Simulation summary

| compound | case | theory | remark | stable charge state across the a-InGa3Zn2O8 band gap [e] |
|---|---|---|---|---|
| substitutional Hf on an Ga site near the amorphous Al2O3/amorphous InGa3Zn2O8 interface | 2.2 Å into the a-InGa3Zn2O8 from interface 1 | TASK | one site in one model; shallow levels aren't counted | 1 |
| H_i point defect near the interface of a-HfO2 on a-InGa3Zn2O8 | 1.9 Å deep in the amorphous InGa3Zn2O8 measured from interface #2, number of bonds: 1 to O for charge +1 e, 1 to In for charge -1 e | HISS | one site in one model; shallow levels aren't counted; includes a wider rearrangement of the stack | 1 |